Computed values

| Crystal | Symmetry | System | Method | Remark | Result |
|---|---|---|---|---|---|
| CaMgPd$_{2}$Ge$_{2}$ | P$\bar{3}$m1 | - | GAM | - | density of states within about 0.2 eV of the Fermi level 0.434 states/eV per atom |
| CaZn$_{5}$As$_{4}$ | P$\bar{3}$m1 | - | LAK | - | density of states within about 0.2 eV of the Fermi level 0.086 states/eV per atom |
| Sn$_{2}$V$_{2}$CGe$_{3}$ | Pmm2 | - | r2SCAN | doubtful: it relaxed to a cell whose proportions differ from the given one's by over 8% | density of states within about 0.2 eV of the Fermi level 0.563 states/eV per atom; spin polarisation near the Fermi level 36.91 %; largest spin moment on one atom 2.290 μB |
| Zr5Zn | P4/mmm | - | MS-PBEl | - | density of states within about 0.2 eV of the Fermi level 1.277 states/eV per atom |
| AuCu$_{2}$SiS$_{4}$ | I$\bar{4}$2m | - | LDA | - | density of states within about 0.2 eV of the Fermi level 0.633 states/eV per atom |
| Cu$_{3}$Ga | I4/mmm | - | HSE12 | - | density of states within about 0.2 eV of the Fermi level 0.217 states/eV per atom; mean Fermi velocity 14.91 10⁵ m/s |
| RuCuGa2 | P4/mmm | - | MS1 | - | density of states within about 0.2 eV of the Fermi level 0.431 states/eV per atom |
| In$_{2}$SiSTe$_{2}$ | P3m1 | - | HSE06 | - | density of states within about 0.2 eV of the Fermi level 0.156 states/eV per atom; shear modulus (Hill average) 12.64 GPa; Young's modulus (Hill average) 32.44 GPa; elastic constant C11 73.96 GPa; elastic constant C12 23.87 GPa; elastic constant C13 23.25 GPa |
| LaIrSb | P63/mmc | on the lattice of LaNiSb | PBEsol | - | density of states within about 0.2 eV of the Fermi level 0.931 states/eV per atom; Drude plasma energy (mean over directions) 4.272 eV; Drude plasma energy (in the basal plane) 4.359 eV; Drude plasma energy (along c) 4.093 eV; resistivity times mean free path, ρλ (mean over directions) 11.36 10⁻¹⁶ Ω m²; resistivity times mean free path, ρλ (in the basal plane) 11.94 10⁻¹⁶ Ω m² |
| ordered Ta$_{0.5}$Nb$_{0.5}$CuSi$_2$ | #99 | - | HSE06 | - | density of states within about 0.2 eV of the Fermi level 0.137 states/eV per atom |
| V$_{2}$InN | R$\bar{3}$m | - | rVV10 | - | density of states within about 0.2 eV of the Fermi level 1.008 states/eV per atom; mean Fermi velocity 2.822 10⁵ m/s |
| SnGe | P$\bar{6}$m2 | - | optPBE-vdW | - | density of states within about 0.2 eV of the Fermi level 0.054 states/eV per atom |
| Mg$_{4}$IrPtAl$_{2}$ | P$\bar{6}$m2 | - | r²SCAN+SOC | - | density of states within about 0.2 eV of the Fermi level 0.420 states/eV per atom |
| RuPd$_{3}$ | Pm$\bar{3}$m | - | PBEsol | - | density of states within about 0.2 eV of the Fermi level 1.532 states/eV per atom; mean Fermi velocity 3.324 10⁵ m/s; shear modulus (Hill average) 99.38 GPa; Young's modulus (Hill average) 261.6 GPa; elastic constant C11 321.6 GPa; elastic constant C12 195.3 GPa |
| Sn$_{3}$SiGe$_{4}$ | Cm | uniaxially strained by +3% along [001] | HSE06 | - | density of states within about 0.2 eV of the Fermi level 0.032 states/eV per atom; energy relative to the unstrained cell 6.543 meV/atom; uniaxial stress, positive in tension 2.668 GPa |
| Co$_{3}$Rh | Pm$\bar{3}$m | - | LDA | - | density of states within about 0.2 eV of the Fermi level 1.501 states/eV per atom; mean Fermi velocity 2.881 10⁵ m/s; spin polarisation near the Fermi level -38.22 %; largest spin moment on one atom 1.658 μB |
| HfTi$_{3}$C$_{2}$N$_{2}$ | I4/mmm | - | mBEEF | - | density of states within about 0.2 eV of the Fermi level 0.307 states/eV per atom |
| Au3Al | R-3m | - | PBEsol | - | density of states within about 0.2 eV of the Fermi level 0.280 states/eV per atom; Drude plasma energy (mean over directions) 5.890 eV; Drude plasma energy (in the basal plane) 6.106 eV; Drude plasma energy (along c) 5.430 eV; resistivity times mean free path, ρλ (mean over directions) 13.87 10⁻¹⁶ Ω m²; resistivity times mean free path, ρλ (in the basal plane) 12.34 10⁻¹⁶ Ω m² |
| CrCuTe$_{4}$ | P2/m | - | PBEsol | - | density of states within about 0.2 eV of the Fermi level 0.417 states/eV per atom; spin polarisation near the Fermi level -27.04 %; largest spin moment on one atom 2.665 μB |
| NbWS4 | C2/m | - | r²SCAN+rVV10 | - | density of states within about 0.2 eV of the Fermi level 0.498 states/eV per atom |
| Ba3Mn2O5 | Immm | - | PBEsol | not the ground state | density of states within about 0.2 eV of the Fermi level 0.165 states/eV per atom; spin polarisation near the Fermi level -10.11 %; shear modulus (Hill average) 53.33 GPa; Young's modulus (Hill average) 135.9 GPa; largest spin moment on one atom 2.868 μB; Poisson's ratio (Hill average) 0.275 |
| LaTi$_{2}$AlC | P4/mmm | - | SCAN+rVV10 | doubtful: the cells may be in different spin or electronic states, so their differences needn't come from the stated change | density of states within about 0.2 eV of the Fermi level 0.949 states/eV per atom |
| MgRh$_{2}$PtB | P4/mmm | - | r2SCAN | - | density of states within about 0.2 eV of the Fermi level 0.702 states/eV per atom; Drude plasma energy (mean over directions) 4.110 eV; Drude plasma energy (in the basal plane) 4.310 eV; Drude plasma energy (along c) 3.678 eV; resistivity times mean free path, ρλ (mean over directions) 10.74 10⁻¹⁶ Ω m²; resistivity times mean free path, ρλ (in the basal plane) 9.837 10⁻¹⁶ Ω m² |
| Pd$_{3}$Al | P6$_{3}$/mmc | - | r2SCAN | - | density of states within about 0.2 eV of the Fermi level 0.723 states/eV per atom |